Calculated properties

Q: What does DFT (PBEsol) give for Ag4Hf4ScY3 (Cm, no. 8)?
A: The cell volume per atom is 21.8 Å3/atom.

Q: What does LAK give for BaLaZn2Si2 (P-3m1)?
A: The cell volume per atom is 25.4 Å3/atom.

Q: What does AM05 give for MoW5 (Cmmm, no. 65)?
A: The cell volume per atom is 15.4 Å3/atom.

Task: estimate the TPSS result for AuInI2 (C2/m, no. 12).
Answer: cell volume per atom 41.1 Å3/atom